First-principles data

Within r²SCAN on HSE06 geometries, a lanthanum–chlorine defect pair (La(Al)–Cl(O)) in corundum (Al2O3) (charge 0, spin 1/2, about C1 symmetry, nucleus: O with 3 Al at 1.82 to 1.86 Å and 1 La at 2.17 Å, 2.17 Å from the atom with the most spin) (remark: this charge is never the stable one) is found to have a quadrupole coupling eQVzz/h of ¹⁷O of 3.53 MHz and a net spin on the atom (in its Voronoi cell) of 0.062 electrons.

N on O's site next to interstitial Li in monoclinic HfO2 (P21/c) (charge -1, spin 1/2, on the O site with 4 Hf at a mean 2.20 Å, about C1 symmetry, nucleus: O with 4 Hf at 2.10 to 2.27 Å, 2.22 Å from the atom with the most spin) was studied in PBEsol on HSE06 geometries (remark: this charge is never the stable one; the sign means little, as η is near 1), where its quadrupole coupling eQVzz/h of ¹⁷O equals -0.38 MHz.